At the r²SCAN shifted to the HSE06 gap level, Na4Er3InO8 in R-3m (remark: 4f levels left out) shows a direct absorption edge (α = 1 μm⁻¹) of 4.60 eV, a calculated blueshift of the absorption onset from the bandgap of 0.06 eV, a direct absorption edge (α = 10 μm⁻¹) of 5.45 eV, an optical absorption coefficient for vertical transitions at a wavelength of 589 nm of 0.00 per μm and an ideal solar conversion efficiency of a 0.5 micron thick PV cell without phonon-assisted absorption of 0.0 %.

According to r²SCAN+rVV10 shifted to the HSE06 gap, C15H11Cl2NO4 in P-1 has a direct absorption edge (α = 1 μm⁻¹) of 3.19 eV, a calculated blueshift of the absorption onset from the bandgap of 0.38 eV, a direct absorption edge (α = 10 μm⁻¹) of 4.38 eV, an optical absorption coefficient for vertical transitions at a wavelength of 589 nm of 0.00 per μm and an ideal solar conversion efficiency of a 0.5 micron thick PV cell without phonon-assisted absorption of 2.4 %.

At the r²SCAN+rVV10 shifted to the HSE06 gap level, C₆H₁₂N₆O₁₀Zn in P1̄, no. 2 shows a direct absorption edge (α = 1 μm⁻¹) of 4.28 eV, a calculated blueshift of the absorption onset from the bandgap of 0.20 eV, a direct absorption edge (α = 10 μm⁻¹) of 4.37 eV, an optical absorption coefficient for vertical transitions at a wavelength of 589 nm of 0.00 per μm and an ideal solar conversion efficiency of a 0.5 micron thick PV cell without phonon-assisted absorption of 0.0 %.

At the r²SCAN+rVV10 shifted to the HSE06 gap level, C₇H₅ClN₄O in P2₁/c, no. 14 shows a direct absorption edge (α = 1 μm⁻¹) of 4.68 eV, a calculated blueshift of the absorption onset from the bandgap of 0.05 eV, a direct absorption edge (α = 10 μm⁻¹) of 4.69 eV, an optical absorption coefficient for vertical transitions at a wavelength of 589 nm of 0.00 per μm and an ideal solar conversion efficiency of a 0.5 micron thick PV cell without phonon-assisted absorption of 0.0 %.

According to r²SCAN shifted to the HSE06 gap, YBiO₂S in P2₁/m, no. 11 has a direct absorption edge (α = 1 μm⁻¹) of 3.65 eV, a calculated blueshift of the absorption onset from the bandgap of 0.66 eV, a direct absorption edge (α = 10 μm⁻¹) of 3.99 eV, an optical absorption coefficient for vertical transitions at a wavelength of 589 nm of 0.00 per μm and an ideal solar conversion efficiency of a 0.5 micron thick PV cell without phonon-assisted absorption of 0.6 %.

According to r²SCAN+rVV10 shifted to the HSE06 gap, H₂S (hydrogen sulphide) in Pbcm, no. 57 has a direct absorption edge (α = 1 μm⁻¹) of 5.85 eV, a calculated blueshift of the absorption onset from the bandgap of 0.18 eV, a direct absorption edge (α = 10 μm⁻¹) of 5.96 eV, an optical absorption coefficient for vertical transitions at a wavelength of 589 nm of 0.00 per μm and an ideal solar conversion efficiency of a 0.5 micron thick PV cell without phonon-assisted absorption of 0.0 %.

According to r²SCAN shifted to the HSE06 gap, LiCaRhF₆ in P3̄1c, no. 163 has a direct absorption edge (α = 1 μm⁻¹) of 4.77 eV, a calculated blueshift of the absorption onset from the bandgap of 0.03 eV, a direct absorption edge (α = 10 μm⁻¹) of 7.83 eV, an optical absorption coefficient for vertical transitions at a wavelength of 589 nm of 0.00 per μm and an ideal solar conversion efficiency of a 0.5 micron thick PV cell without phonon-assisted absorption of 0.0 %.

According to r²SCAN+rVV10 shifted to the HSE06 gap, ordered Ba₀.₅Sr₀.₅InCl₃ in R3, no. 146 has a direct absorption edge (α = 1 μm⁻¹) of 4.18 eV, a calculated blueshift of the absorption onset from the bandgap of 0.19 eV, a direct absorption edge (α = 10 μm⁻¹) of 4.33 eV, an optical absorption coefficient for vertical transitions at a wavelength of 589 nm of 0.00 per μm and an ideal solar conversion efficiency of a 0.5 micron thick PV cell without phonon-assisted absorption of 0.0 %.

According to r²SCAN shifted to the HSE06 gap+SOC, Fr2ZnF4 in I4/mmm has a direct absorption edge (α = 1 μm⁻¹) of 6.88 eV, a calculated blueshift of the absorption onset from the bandgap of 0.50 eV, a direct absorption edge (α = 10 μm⁻¹) of 7.63 eV, an optical absorption coefficient for vertical transitions at a wavelength of 589 nm of 0.00 per μm and an ideal solar conversion efficiency of a 0.5 micron thick PV cell without phonon-assisted absorption of 0.0 %.

According to r²SCAN shifted to the HSE06 gap, CsH₃F₄ in R3̄c, no. 167 has a direct absorption edge (α = 1 μm⁻¹) of 10.00 eV, a calculated blueshift of the absorption onset from the bandgap of 0.48 eV, a direct absorption edge (α = 10 μm⁻¹) of 10.48 eV, an optical absorption coefficient for vertical transitions at a wavelength of 589 nm of 0.00 per μm and an ideal solar conversion efficiency of a 0.5 micron thick PV cell without phonon-assisted absorption of 0.0 %.

According to r²SCAN shifted to the HSE06 gap, Sr₂AgF₆ in P1̄, no. 2 has a direct absorption edge (α = 1 μm⁻¹) of 3.28 eV, a calculated blueshift of the absorption onset from the bandgap of 0.35 eV, a direct absorption edge (α = 10 μm⁻¹) of 4.87 eV, an optical absorption coefficient for vertical transitions at a wavelength of 589 nm of 0.00 per μm and an ideal solar conversion efficiency of a 0.5 micron thick PV cell without phonon-assisted absorption of 1.4 %.

At the r²SCAN shifted to the HSE06 gap level, ZnSe₃O₉ in Cc, no. 9 shows a direct absorption edge (α = 1 μm⁻¹) of 4.98 eV, a calculated blueshift of the absorption onset from the bandgap of 0.13 eV, a direct absorption edge (α = 10 μm⁻¹) of 5.06 eV, an optical absorption coefficient for vertical transitions at a wavelength of 589 nm of 0.00 per μm and an ideal solar conversion efficiency of a 0.5 micron thick PV cell without phonon-assisted absorption of 0.0 %.

According to r²SCAN shifted to the HSE06 gap, Rb₂U₂O₇ (rubidium diuranate) in P2₁/c, no. 14 has a direct absorption edge (α = 1 μm⁻¹) of 3.85 eV, a calculated blueshift of the absorption onset from the bandgap of 0.21 eV, a direct absorption edge (α = 10 μm⁻¹) of 4.17 eV, an optical absorption coefficient for vertical transitions at a wavelength of 589 nm of 0.00 per μm and an ideal solar conversion efficiency of a 0.5 micron thick PV cell without phonon-assisted absorption of 0.3 %.

According to r²SCAN+rVV10 shifted to the HSE06 gap, C10H12N2O6SZn in C2/c has a direct absorption edge (α = 1 μm⁻¹) of 3.95 eV, a calculated blueshift of the absorption onset from the bandgap of 0.01 eV, a direct absorption edge (α = 10 μm⁻¹) of 3.95 eV, an optical absorption coefficient for vertical transitions at a wavelength of 589 nm of 0.00 per μm and an ideal solar conversion efficiency of a 0.5 micron thick PV cell without phonon-assisted absorption of 0.0 %.

According to r²SCAN shifted to the HSE06 gap, Na2Y3(TeO3)4Cl3 in C2/c has a direct absorption edge (α = 1 μm⁻¹) of 4.77 eV, a calculated blueshift of the absorption onset from the bandgap of 0.08 eV, a direct absorption edge (α = 10 μm⁻¹) of 4.84 eV, an optical absorption coefficient for vertical transitions at a wavelength of 589 nm of 0.00 per μm and an ideal solar conversion efficiency of a 0.5 micron thick PV cell without phonon-assisted absorption of 0.0 %.

At the r²SCAN shifted to the HSE06 gap level, NaMgGa(SO₄)₃ in R3c, no. 161 shows a direct absorption edge (α = 1 μm⁻¹) of 6.48 eV, a calculated blueshift of the absorption onset from the bandgap of 0.63 eV, a direct absorption edge (α = 10 μm⁻¹) of 8.25 eV, an optical absorption coefficient for vertical transitions at a wavelength of 589 nm of 0.00 per μm and an ideal solar conversion efficiency of a 0.5 micron thick PV cell without phonon-assisted absorption of 0.0 %.

At the r²SCAN shifted to the HSE06 gap level, CaTi₂O₅ in Pbam, no. 55 shows a direct absorption edge (α = 1 μm⁻¹) of 4.39 eV, a calculated blueshift of the absorption onset from the bandgap of 0.10 eV, a direct absorption edge (α = 10 μm⁻¹) of 4.88 eV, an optical absorption coefficient for vertical transitions at a wavelength of 589 nm of 0.00 per μm and an ideal solar conversion efficiency of a 0.5 micron thick PV cell without phonon-assisted absorption of 0.0 %.

At the r²SCAN+rVV10 shifted to the HSE06 gap level, NH₄BAsO₄F in Cc, no. 9 shows a direct absorption edge (α = 1 μm⁻¹) of 7.15 eV, a calculated blueshift of the absorption onset from the bandgap of 0.28 eV, a direct absorption edge (α = 10 μm⁻¹) of 7.67 eV, an optical absorption coefficient for vertical transitions at a wavelength of 589 nm of 0.00 per μm and an ideal solar conversion efficiency of a 0.5 micron thick PV cell without phonon-assisted absorption of 0.0 %.

According to r²SCAN+U shifted to the HSE06 gap, K₂UBr₄F₂ in C2/m, no. 12 has a direct absorption edge (α = 1 μm⁻¹) of 4.71 eV, a calculated blueshift of the absorption onset from the bandgap of 1.34 eV, a direct absorption edge (α = 10 μm⁻¹) of 5.26 eV, an optical absorption coefficient for vertical transitions at a wavelength of 589 nm of 0.00 per μm and an ideal solar conversion efficiency of a 0.5 micron thick PV cell without phonon-assisted absorption of 0.1 %.

According to r²SCAN+rVV10 shifted to the HSE06 gap, C₆H₃O₂NCl₂ in P1̄, no. 2 has a direct absorption edge (α = 1 μm⁻¹) of 3.37 eV, a calculated blueshift of the absorption onset from the bandgap of 0.10 eV, a direct absorption edge (α = 10 μm⁻¹) of 3.63 eV, an optical absorption coefficient for vertical transitions at a wavelength of 589 nm of 0.00 per μm and an ideal solar conversion efficiency of a 0.5 micron thick PV cell without phonon-assisted absorption of 1.9 %.

At the r²SCAN shifted to the HSE06 gap level, NaCa₂EuF₈ in I4/mmm, no. 139 shows a direct absorption edge (α = 1 μm⁻¹) of 6.89 eV, a calculated blueshift of the absorption onset from the bandgap of 1.57 eV, a direct absorption edge (α = 10 μm⁻¹) of 8.85 eV, an optical absorption coefficient for vertical transitions at a wavelength of 589 nm of 0.00 per μm and an ideal solar conversion efficiency of a 0.5 micron thick PV cell without phonon-assisted absorption of 0.0 %.

According to r²SCAN shifted to the HSE06 gap, Rb₂KAgF₆ in I4/m, no. 87 has a direct absorption edge (α = 1 μm⁻¹) of 3.08 eV, a calculated blueshift of the absorption onset from the bandgap of 0.01 eV, a direct absorption edge (α = 10 μm⁻¹) of 3.13 eV, an optical absorption coefficient for vertical transitions at a wavelength of 589 nm of 0.00 per μm and an ideal solar conversion efficiency of a 0.5 micron thick PV cell without phonon-assisted absorption of 1.2 %.

At the r²SCAN shifted to the HSE06 gap level, Mg3Sn(CO3)4 in R32 shows a direct absorption edge (α = 1 μm⁻¹) of 5.20 eV, a calculated blueshift of the absorption onset from the bandgap of 0.00 eV, a direct absorption edge (α = 10 μm⁻¹) of 5.26 eV, an optical absorption coefficient for vertical transitions at a wavelength of 589 nm of 0.00 per μm and an ideal solar conversion efficiency of a 0.5 micron thick PV cell without phonon-assisted absorption of 0.0 %.

At the r²SCAN shifted to the HSE06 gap level, RbAsBrF₃ in P1̄, no. 2 shows a direct absorption edge (α = 1 μm⁻¹) of 5.25 eV, a calculated blueshift of the absorption onset from the bandgap of 0.07 eV, a direct absorption edge (α = 10 μm⁻¹) of 5.36 eV, an optical absorption coefficient for vertical transitions at a wavelength of 589 nm of 0.00 per μm and an ideal solar conversion efficiency of a 0.5 micron thick PV cell without phonon-assisted absorption of 0.0 %.